{"compound": "SnClF", "space_group": "Pnma, orthorhombic", "method": "the Bethe-Salpeter equation (on r2SCAN's bands)", "total oscillator strength f_tot of the first bright exciton [per nm³]": 0.63, "E(S1) − E(T1) [meV]": 688.3, "BSE binding energy of the lowest singlet exciton [eV]": 0.471, "first bright exciton energy above S1 [meV]": 0.000}
{"compound": "LiHfF5", "space_group": "C2/c", "method": "r2SCAN", "volume per atom [Å^3/atom]": 12.7}
{"compound": "CdBaS2", "space_group": "Pnma, orthorhombic", "method": "HSE06+D3", "ΔHf [eV/atom]": -1.62}
{"compound": "Cu4SiS4", "space_group": "Pa-3, cubic", "method": "r2SCAN, of the electrons alone, at long wavelengths", "optical refractive index": 2.711, "birefringence δ": 0.000}